orthorhombic MoFe2B4 (#71), (101) surface | r2SCAN meta-GGA | surface formation energy: 2.15 J/m2
cubic Cs2CuInCl6 (#225), (111) surface | r2SCAN meta-GGA | surface formation energy: 0.12 J/m2
monoclinic Sr2O2(O2) (#12), (001) surface | r2SCAN meta-GGA (remark: perhaps lowered by a distortion) | surface formation energy: 0.11 J/m2
WFe2CoP2 (Pmn21), (120) surface | r2SCAN meta-GGA | surface formation energy: 1.77 J/m2
trigonal ZnGaAlAs2Se (#156), (01-13) surface | r2SCAN meta-GGA | surface formation energy: 0.76 J/m2
hexagonal WCo3 (#187), (20-21) surface | r2SCAN meta-GGA | surface formation energy: 2.09 J/m2
orthorhombic Cs5CuGe2S8 (#71), (101) surface | r2SCAN meta-GGA | surface formation energy: 0.19 J/m2
rhombohedral S (sulfur) (#148), (10-11) surface | r²SCAN+rVV10 | surface formation energy: 0.15 J/m2
monoclinic Cs3BaInSn3 (#15), (110) surface | r2SCAN meta-GGA (remark: perhaps lowered by a distortion) | surface formation energy: 0.26 J/m2
K3SbSe4 (R3c), (10-11) surface | r²SCAN+rVV10 | surface formation energy: 0.34 J/m2
monoclinic V8ReGe (#10), (10-2) surface | DFT (PBEsol) | surface formation energy: 2.88 J/m2
orthorhombic NaLiHgGe (#62), (100) surface | r2SCAN meta-GGA | surface formation energy: 0.31 J/m2
orthorhombic MgCuAs (#62), (100) surface | r2SCAN meta-GGA | surface formation energy: 0.82 J/m2
monoclinic CsIO3 (cesium iodate) (#11), (110) surface | r2SCAN meta-GGA (remark: perhaps lowered by a distortion) | surface formation energy: 0.12 J/m2
tetragonal Fe6CoRh2 (#139), (110) surface | r2SCAN meta-GGA | surface formation energy: 2.48 J/m2
tetragonal Ba2Fe3IrAs4 (#129), (001) surface | r2SCAN meta-GGA | surface formation energy: 0.60 J/m2